First-principles data

formula & case & functional & Bader charge of As (one atom 1.2 Å from the defect's centre) [e] & Bader charge of As (one atom 3.0 Å from the defect's centre) [e] & Bader charge of As (one atom 3.1 Å from the defect's centre) [e] & Bader charge of As (one atom 3.2 Å from the defect's centre, the lower in value of 2 sorts there) [e] & Bader charge of As (one atom 3.2 Å from the defect's centre, the higher in value of 2 sorts there) [e] & Bader charge of In (one atom 3.4 Å from the defect's centre) [e] \\
\hline
CuAu-type InGaAs$_2$ & vacancy–Si complex (V$_\text{Ga}$–Si$_\text{In}$), In and Ga in alternate (001) planes (the real alloy is mostly random), charge -2 & r2SCAN meta-GGA & -0.61 & -0.52 & -0.75 & -0.75 & -0.53 & 0.69 \\